clean TiN(100) vs. amorphous Si<sub>3</sub>N<sub>4</sub> (4.3 NH<sub>2</sub>/nm², 4.3 NH/nm²), initial uptake of (benzene)(1,3-cyclohexadiene)ruthenium after the inhibitor aniline (100 Pa; a full layer wherever it stays), precursor supplied at 10 Pa
functional: transition-state theory on rev-vdW-DF2//r2SCAN+rVV10 (no better than guessing on published processes)
remark: this method missed its lab check on sticking probabilities; first steps on ideal surfaces, not a film's selectivity; one patch of a glass that a learned potential made; the limits are for a further step that takes 1 s or no time; the slab has a lower form; this approach missed its lab check on selectivity; uptake on Si3N4 may be too low; uptake on TiN(100) may be too low
lower limit of log10 of the uptake rate on TiN(100) over that on Si3N4 (150 °C): -50.6
lower limit of log10 of the uptake rate on TiN(100) over that on Si3N4 (250 °C): -41.0
lower limit of log10 of the uptake rate on TiN(100) over that on Si3N4 (350 °C): -34.5
upper limit of log10 of the uptake rate on TiN(100) over that on Si3N4 (150 °C): -44.8
upper limit of log10 of the uptake rate on TiN(100) over that on Si3N4 (250 °C): -33.5
upper limit of log10 of the uptake rate on TiN(100) over that on Si3N4 (350 °C): -27.0